[SevenNet-l3i5 (machine-learned potential)] Ni₂HfGe₂ (I4/mmm): elastic constant C44 = 32.48 GPa, Poisson's ratio (Hill average) = 0.422, longitudinal speed of sound in a polycrystal = 4.452 km/s, transverse speed of sound in a polycrystal = 1.633 km/s, elastic Debye temperature = 224.0 K
[SevenNet-0 (machine-learned potential)] Zn2Mg3S4Se (R3m): elastic constant C44 = 20.15 GPa, Poisson's ratio (Hill average) = 0.318, longitudinal speed of sound in a polycrystal = 5.393 km/s, transverse speed of sound in a polycrystal = 2.787 km/s, elastic Debye temperature = 328.5 K
[DFT-PBEsol] TiSeO (P3₁), at the lattice parameters of GeSeO: elastic constant C44 = -10.72 GPa
[PET-MAD-S 1.6 (machine-learned potential)] Cd₃NbAu₄ (P4/mmm), at the lattice parameters of Mg₃NbAu₄: elastic constant C44 = 72.30 GPa, Poisson's ratio (Hill average) = 0.419, longitudinal speed of sound in a polycrystal = 3.567 km/s, transverse speed of sound in a polycrystal = 1.332 km/s, elastic Debye temperature = 173.6 K
[PET-MAD-S 1.6 (machine-learned potential)] TiGeSe (P4/nmm): elastic constant C44 = 68.65 GPa, Poisson's ratio (Hill average) = 0.241, longitudinal speed of sound in a polycrystal = 5.529 km/s, transverse speed of sound in a polycrystal = 3.230 km/s, elastic Debye temperature = 413.6 K
[PET-OMat-S (machine-learned potential)] Sr₅Se₄Te (I4/m): elastic constant C44 = 19.67 GPa, Poisson's ratio (Hill average) = 0.238, longitudinal speed of sound in a polycrystal = 4.042 km/s, transverse speed of sound in a polycrystal = 2.369 km/s, elastic Debye temperature = 244.7 K
[EAM (force field)] Co₂Pd₇ (P3̄1m): elastic constant C44 = 52.21 GPa, Poisson's ratio (Hill average) = 0.366, longitudinal speed of sound in a polycrystal = 4.987 km/s, transverse speed of sound in a polycrystal = 2.291 km/s, elastic Debye temperature = 318.5 K
[MACE-MPA-0 (machine-learned potential)] CoNi₃Pd₂ (P3m1): elastic constant C44 = 63.05 GPa, Poisson's ratio (Hill average) = 0.326, longitudinal speed of sound in a polycrystal = 5.363 km/s, transverse speed of sound in a polycrystal = 2.725 km/s, elastic Debye temperature = 390.1 K